Calculated properties

Compound; Theory; Result
ZnWO4(010)/SnO2(100), lattice match 2; r2SCAN+rVV10 with HSE06 band edges; "valence-band edge of ZnWO4 above that of SnO2 -0.0681 eV; conduction-band edge of ZnWO4 above that of SnO2 1.43 eV"
YF3(010)/t-HfO2(100); r2SCAN+rVV10 with HSE06 band edges; "valence-band edge of YF3 above that of HfO2 -2.45 eV; conduction-band edge of YF3 above that of HfO2 1.56 eV"
ZnF2(101)/Nb2O5(100); r2SCAN+rVV10 with HSE06 band edges; "valence-band edge of ZnF2 above that of Nb2O5 -0.998 eV; conduction-band edge of ZnF2 above that of Nb2O5 1.05 eV"
Sr3SiO(010)/GeAsSe(001); r2SCAN+rVV10 with HSE06 band edges; "valence-band edge of Sr3SiO above that of GeAsSe 1.73 eV; conduction-band edge of Sr3SiO above that of GeAsSe 0.140 eV"
GaP(110)/Ga2AsP(100) [zincblende (110)]; r2SCAN+rVV10 with HSE06 band edges; "valence-band edge of GaP above that of Ga2AsP -0.371 eV; conduction-band edge of GaP above that of Ga2AsP 0.0815 eV"
BaSnO3(110)/BaZnF4(010); r2SCAN+rVV10 with HSE06 band edges; "valence-band edge of BaSnO3 above that of BaZnF4 2.21 eV; conduction-band edge of BaSnO3 above that of BaZnF4 -2.37 eV"
CdO(100)/trigonal La2O3(0001); r2SCAN+rVV10 with HSE06 band edges; "valence-band edge of CdO above that of La2O3 0.666 eV; conduction-band edge of CdO above that of La2O3 -3.73 eV"
ZnSe(110)/IrP3(110); r2SCAN+rVV10 with HSE06 band edges; "valence-band edge of ZnSe above that of IrP3 -1.57 eV; conduction-band edge of ZnSe above that of IrP3 0.0743 eV"
CaF2(111)/TiS2(0001); r2SCAN+rVV10 with HSE06 band edges; "valence-band edge of CaF2 above that of TiS2 -3.29 eV; conduction-band edge of CaF2 above that of TiS2 5.59 eV"
LiBr(100)/CdSnP2(100); r2SCAN+rVV10 with HSE06 band edges; "valence-band edge of LiBr above that of CdSnP2 -2.26 eV; conduction-band edge of LiBr above that of CdSnP2 2.68 eV"
I41/amd ThCl4(001) on F-43m SiC(100); r2SCAN+rVV10 with HSE06 band edges; "valence-band edge of ThCl4 above that of SiC -2.45 eV; conduction-band edge of ThCl4 above that of SiC 0.406 eV"
Mg2GeO4(110)/BeTe(110); r2SCAN+rVV10 with HSE06 band edges; "valence-band edge of Mg2GeO4 above that of BeTe -2.98 eV; conduction-band edge of Mg2GeO4 above that of BeTe -0.118 eV"
ZnO(11-20)/MgTiO3(01-12); r2SCAN+rVV10 with HSE06 band edges; "valence-band edge of ZnO above that of MgTiO3 0.666 eV; conduction-band edge of ZnO above that of MgTiO3 -2.08 eV"
LaOCl(001)/Ba3TiS5(001); r2SCAN+rVV10 with HSE06 band edges; "valence-band edge of LaOCl above that of Ba3TiS5 -2.52 eV; conduction-band edge of LaOCl above that of Ba3TiS5 0.879 eV"
Sb2S3(100)/LaSF(001); r2SCAN+rVV10 with HSE06 band edges; "valence-band edge of Sb2S3 above that of LaSF 0.778 eV; conduction-band edge of Sb2S3 above that of LaSF 0.210 eV"
BaF2(110)/KCl(100), lattice match 3; r2SCAN+rVV10 with HSE06 band edges; "valence-band edge of BaF2 above that of KCl -1.24 eV; conduction-band edge of BaF2 above that of KCl 1.00 eV"